- ordered NaCl$_{0.5}$Br$_{0.5}$ [No. 123]: MACE-MPA-0 (machine-learned potential) elastic modulus C$_{11}$ 69.43 GPa, elastic modulus C$_{12}$ -2.39 GPa, elastic modulus C$_{13}$ -2.22 GPa, elastic modulus C$_{33}$ 70.37 GPa, elastic modulus C$_{44}$ -6.65 GPa
- Sn$_{2}$Ti$_{2}$Ca [No. 129]: SevenNet-0 (machine-learned potential) elastic modulus C$_{11}$ 38.37 GPa, elastic modulus C$_{12}$ 65.06 GPa, elastic modulus C$_{13}$ 56.46 GPa, elastic modulus C$_{33}$ 96.76 GPa, elastic modulus C$_{44}$ 14.50 GPa
- Bi$_{2}$Mg$_{2}$Cd [No. 164]: SevenNet-l3i5 (machine-learned potential) elastic modulus C$_{11}$ 28.36 GPa, elastic modulus C$_{12}$ 41.46 GPa, elastic modulus C$_{13}$ 29.90 GPa, elastic modulus C$_{33}$ 55.06 GPa, elastic modulus C$_{44}$ -8.51 GPa
- Ni$_{2}$PtCoFe$_{4}$ [No. 123]: MACE-MPA-0 (machine-learned potential) elastic modulus C$_{11}$ 322.4 GPa, elastic modulus C$_{12}$ 65.83 GPa, elastic modulus C$_{13}$ 179.3 GPa, elastic modulus C$_{33}$ 198.4 GPa, elastic modulus C$_{44}$ 114.3 GPa
- VTiO$_{4}$ [No. 119]: PET-OMat-S (machine-learned potential) elastic modulus C$_{11}$ 103.9 GPa, elastic modulus C$_{12}$ 330.9 GPa, elastic modulus C$_{13}$ 127.4 GPa, elastic modulus C$_{33}$ 187.9 GPa, elastic modulus C$_{44}$ 43.20 GPa
- lanthanum scandium oxide [No. 156]: MACE-MPA-0 (machine-learned potential) (remark: doubtful: the cell is unstable against strain in DFT) elastic modulus C$_{11}$ 152.1 GPa, elastic modulus C$_{12}$ 132.8 GPa, elastic modulus C$_{13}$ 62.00 GPa, elastic modulus C$_{33}$ 117.5 GPa, elastic modulus C$_{44}$ 45.18 GPa
- LuCs$_{3}$Br$_{6}$ [No. 225]: SevenNet-l3i5 (machine-learned potential) elastic modulus C$_{11}$ 30.06 GPa, elastic modulus C$_{12}$ 4.18 GPa, elastic modulus C$_{44}$ -0.16 GPa
- NiWGe [No. 129]: MACE-MPA-0 (machine-learned potential) elastic modulus C$_{11}$ 227.0 GPa, elastic modulus C$_{12}$ 262.1 GPa, elastic modulus C$_{13}$ 142.7 GPa, elastic modulus C$_{33}$ 309.8 GPa, elastic modulus C$_{44}$ 56.90 GPa
- WIrAl3 [I4mm]: PET-OMat-S (machine-learned potential) elastic modulus C$_{11}$ 135.7 GPa, elastic modulus C$_{12}$ 246.8 GPa, elastic modulus C$_{13}$ 142.8 GPa, elastic modulus C$_{33}$ 255.4 GPa, elastic modulus C$_{44}$ 109.8 GPa
- InSc$_{2}$BN$_{4}$ [No. 166]: PET-OMAD-S (machine-learned potential) (remark: doubtful: the cell is unstable against strain in DFT) elastic modulus C$_{11}$ -467.2 GPa, elastic modulus C$_{12}$ 976.0 GPa, elastic modulus C$_{13}$ 122.8 GPa, elastic modulus C$_{33}$ 416.2 GPa, elastic modulus C$_{44}$ -76.68 GPa
- FeHfNO [No. 160]: MACE-MPA-0 (machine-learned potential) elastic modulus C$_{11}$ 331.1 GPa, elastic modulus C$_{12}$ 155.5 GPa, elastic modulus C$_{13}$ 131.8 GPa, elastic modulus C$_{33}$ 311.1 GPa, elastic modulus C$_{44}$ -4.09 GPa
- lithium metathioborate [No. 160]: PBE (remark: doubtful: the cell is unstable against strain in DFT) elastic modulus C$_{11}$ 65.90 GPa, elastic modulus C$_{12}$ 97.39 GPa, elastic modulus C$_{13}$ 19.52 GPa, elastic modulus C$_{33}$ 113.6 GPa, elastic modulus C$_{44}$ 12.12 GPa
- Al$_{2}$TiRu [No. 225]: PBEsol (remark: doubtful: the cell is unstable against strain in DFT) elastic modulus C$_{11}$ 136.6 GPa, elastic modulus C$_{12}$ 180.6 GPa, elastic modulus C$_{44}$ 94.57 GPa
- rutile HfO2 [P42/mnm]: r2SCAN elastic modulus C$_{11}$ 294.6 GPa, elastic modulus C$_{12}$ 206.8 GPa, elastic modulus C$_{13}$ 160.0 GPa, elastic modulus C$_{44}$ 113.2 GPa
- ZnSnO$_{2}$ [No. 160]: PBE elastic modulus C$_{11}$ 115.0 GPa, elastic modulus C$_{12}$ 76.30 GPa, elastic modulus C$_{13}$ 38.13 GPa, elastic modulus C$_{33}$ 107.2 GPa, elastic modulus C$_{44}$ -14.42 GPa
- cubic disilver oxide [No. 224]: PBEsol elastic modulus C$_{11}$ 89.49 GPa, elastic modulus C$_{12}$ 87.20 GPa, elastic modulus C$_{44}$ -2.13 GPa
- LiBSe$_{2}$ [No. 160]: MACE-MPA-0 (machine-learned potential) (remark: doubtful: the cell is unstable against strain in DFT) elastic modulus C$_{11}$ 31.07 GPa, elastic modulus C$_{12}$ 70.93 GPa, elastic modulus C$_{13}$ 22.97 GPa, elastic modulus C$_{33}$ 100.9 GPa, elastic modulus C$_{44}$ 15.52 GPa
- GaMnPt$_{2}$ [No. 225], in the unit cell of Co$_{2}$MnGa: MACE-MPA-0 (machine-learned potential) elastic modulus C$_{11}$ 386.2 GPa, elastic modulus C$_{12}$ 476.1 GPa, elastic modulus C$_{44}$ 209.4 GPa
- Ga2NTe [R-3m]: PET-OMat-S (machine-learned potential) elastic modulus C$_{11}$ 91.90 GPa, elastic modulus C$_{12}$ 55.98 GPa, elastic modulus C$_{13}$ 48.05 GPa, elastic modulus C$_{33}$ 41.31 GPa, elastic modulus C$_{44}$ -8.85 GPa
- Ni$_{2}$PtFe$_{4}$ [No. 166]: PET-OMat-S (machine-learned potential) elastic modulus C$_{11}$ 246.7 GPa, elastic modulus C$_{12}$ 144.1 GPa, elastic modulus C$_{13}$ 79.73 GPa, elastic modulus C$_{33}$ 312.0 GPa, elastic modulus C$_{44}$ 25.73 GPa
- CaZnSeTe [P3m1]: PBEsol elastic modulus C$_{11}$ 51.05 GPa, elastic modulus C$_{12}$ 30.82 GPa, elastic modulus C$_{13}$ 33.56 GPa, elastic modulus C$_{33}$ 53.70 GPa, elastic modulus C$_{44}$ -1.31 GPa
- ScTlF$_{4}$ [No. 123]: PET-MAD-S 1.6 (machine-learned potential) (remark: doubtful: the cell is unstable against strain in DFT) elastic modulus C$_{11}$ 163.5 GPa, elastic modulus C$_{12}$ 10.46 GPa, elastic modulus C$_{13}$ 12.22 GPa, elastic modulus C$_{33}$ 79.31 GPa, elastic modulus C$_{44}$ -20.01 GPa
- MoAg$_{3}$ [No. 225]: MACE-MPA-0 (machine-learned potential) (remark: not the ground state) elastic modulus C$_{11}$ 91.74 GPa, elastic modulus C$_{12}$ 104.2 GPa, elastic modulus C$_{44}$ 74.80 GPa
- Ga$_{2}$O$_{2}$Se [No. 139]: PBE (remark: doubtful: the cell is unstable against strain in DFT) elastic modulus C$_{11}$ 156.1 GPa, elastic modulus C$_{12}$ 146.8 GPa, elastic modulus C$_{13}$ 31.93 GPa, elastic modulus C$_{33}$ 121.4 GPa, elastic modulus C$_{44}$ -62.11 GPa
- EuGeN2 [P3m1]: SevenNet-l3i5 (machine-learned potential) (remark: doubtful: it relaxed to a cell whose proportions differ from the given one's by over 8%) elastic modulus C$_{11}$ 99.57 GPa, elastic modulus C$_{12}$ 47.71 GPa, elastic modulus C$_{13}$ 42.55 GPa, elastic modulus C$_{33}$ 125.8 GPa, elastic modulus C$_{44}$ -18.09 GPa
- B2 TaRu: PET-OMat-S (machine-learned potential) (remark: doubtful: the cell is unstable against strain in DFT) elastic modulus C$_{11}$ 218.1 GPa, elastic modulus C$_{12}$ 262.6 GPa, elastic modulus C$_{44}$ 59.55 GPa
- indium metal [No. 221], under 1 GPa pressure: PET-OMAD-S (machine-learned potential) elastic modulus C$_{11}$ 96.15 GPa, elastic modulus C$_{12}$ 17.31 GPa, elastic modulus C$_{44}$ -11.58 GPa
- Na2NBr [P-6m2]: PET-MAD-S 1.6 (machine-learned potential) elastic modulus C$_{11}$ 16.41 GPa, elastic modulus C$_{12}$ 30.02 GPa, elastic modulus C$_{13}$ 4.75 GPa, elastic modulus C$_{33}$ 47.17 GPa, elastic modulus C$_{44}$ 8.74 GPa
- Ti [Im-3m]: PBEsol (remark: doubtful: the cell is unstable against strain in DFT) elastic modulus C$_{11}$ 100.9 GPa, elastic modulus C$_{12}$ 119.3 GPa, elastic modulus C$_{44}$ 39.49 GPa
- Sn4ZnS5 [I4/mmm]: PET-OMAD-S (machine-learned potential) elastic modulus C$_{11}$ 76.72 GPa, elastic modulus C$_{12}$ 48.29 GPa, elastic modulus C$_{13}$ 16.80 GPa, elastic modulus C$_{33}$ 64.75 GPa, elastic modulus C$_{44}$ -15.36 GPa
- InAu$_{2}$Ag [No. 216]: MACE-MPA-0 (machine-learned potential) elastic modulus C$_{11}$ 80.79 GPa, elastic modulus C$_{12}$ 98.13 GPa, elastic modulus C$_{44}$ 31.49 GPa
- SnGeN2 [R3m]: PET-OMat-S (machine-learned potential) elastic modulus C$_{11}$ 204.0 GPa, elastic modulus C$_{12}$ 63.49 GPa, elastic modulus C$_{13}$ -0.82 GPa, elastic modulus C$_{33}$ -1.63 GPa, elastic modulus C$_{44}$ -0.15 GPa